DFT results

With r2SCAN+SOC, we obtain for the (112̄0) surface of F6 Ra1 W1 (R3̄m, #166) (thickness t = 3.8 Å) an ionization energy of 3.4 eV.
With GGA-PBEsol, we obtain for the neutral aluminum self-interstitial in Al1 As1 In3 Sb3 (C2, #5) (48-site supercell, all Δμ = 0 relative to the elemental phases) (remark: doubtful) a defect formation energy of 1.6 eV.
With vdW-DF2, we obtain for Ba1 Br4 H2 Sr1 (Pm, #6) an energy of formation of -1.9 eV/atom.
With PET-OMAD-S (machine-learned potential), we obtain for ScTi7Mo2Al6 (C2) a transverse speed of sound in a polycrystal of 3.114 km/s and an elastic Debye temperature of 413.0 K.
Calculations on lead at the niobium position in Mn4 Nb1 Zr1 (F4̄3m, #216) (1/4 substitution) with HSE yield a density of states within about 0.4 eV of the Fermi level of 0.572 states/eV per atom, a spin polarisation near the Fermi level of 5.43 % and a largest spin moment on one atom of 4.086 μB.
With r2SCAN+rVV10, we obtain for lead at the gallium position (site 4 of 4) in As1 Ga6 Sb5 (R3, #146) (1/12 substitution) a substitution energy of 1.4 eV.
With HSE, we obtain for the (001) surface of Cr1 N3 Sr2 (P1̄, #2) (thickness t = 18.1 Å) an electron affinity of 1.8 eV.
Calculations on Sc2BiS (C2/m) with GGA-PBEsol yield a bulk modulus of 84 GPa.
Calculations on the (0001) surface of Ag2 S2 Sr1 (P3̄m1, #164) (thickness t = 6.9 Å) with HISS+SOC yield an electron affinity of 2.7 eV.
With r2SCAN+rVV10, we obtain for a neutral vacant oxygen site (site 2 of 3) in Ba1 Br2 O6 (C2/c, #15) (36-site supercell, all Δμ = 0 relative to the elemental phases) (remark: doubtful: it relaxed to a cell whose proportions differ from the given one's by over 8%) a defect formation energy of 1.0 eV.
With GGA-PBEsol, we obtain for the (001) surface of GeTe2 (C2/c) (14.4 Å film) an ionization energy of 5.2 eV.
With MACE-MPA-0+D3(BJ) (machine-learned potential), we obtain for an atomically thin sheet of Bi2 Te3 (Pnma, #62) (N = 2 layers) a cleavage energy of 0.6 J/m2.